DFT results

*N₂O → *NO + *N on C₂H₅*-precovered Ru(0001), 4.9 C₂H₅* nm⁻² (supercell area of 1.02 nm²) was studied in rev-vdW-DF2 (remark: this method missed its lab check on clean surfaces' barriers; the layer has a lower arrangement that the search missed; the layer rearranges into a higher form than its reference, and a lower one may exist; the search may have missed a lower arrangement of the layer; any barrier to entering the layer is left out), where its transition-state energy relative to the gas-phase reactant equals -1.13 eV.